First-principles data

FePd₄In₅ [P4/mmm]
functional: SevenNet-l3i5 (machine-learned potential)
lowest zone-center optical phonon frequency (negative if imaginary): 32.16 cm⁻¹

Sb₂Te₃ (antimony telluride) [I4₁md]
functional: PBEsol
lowest zone-center optical phonon frequency (negative if imaginary): -47.34 cm⁻¹
optical reflectance for 589 nm light: 59.53 %
n(589 nm): 4.541
k (589 nm): 3.766
n(193 nm): 0.993
k (193 nm): 1.793
measured: Sb2Te3 (trigonal, R-3m): refractive index 9

GaPbBi2 [Fm-3m]
functional: LDA
lowest zone-center optical phonon frequency (negative if imaginary): 59.46 cm⁻¹

C₁₂H₁₂S₄ [P2₁/c], at 6 GPa
functional: r2SCAN+D3(BJ)
lowest zone-center optical phonon frequency (negative if imaginary): 37.76 cm⁻¹

In₂AlB₂N₅ [Cm]
functional: PET-MAD-S 1.6 (machine-learned potential)
lowest zone-center optical phonon frequency (negative if imaginary): 72.74 cm⁻¹

HgCdSTe [R3m]
functional: PET-OMat-S (machine-learned potential)
lowest zone-center optical phonon frequency (negative if imaginary): 14.96 cm⁻¹

K₂RuCl₆ (potassium hexachlororuthenate(IV)) [P3̄m1]
functional: SevenNet-l3i5 (machine-learned potential)
remark: doubtful: it relaxed to a cell whose proportions differ from the given one's by over 8%
lowest zone-center optical phonon frequency (negative if imaginary): 21.16 cm⁻¹

V2MoNi [P4/mmm]
functional: PBEsol
lowest zone-center optical phonon frequency (negative if imaginary): 90.51 cm⁻¹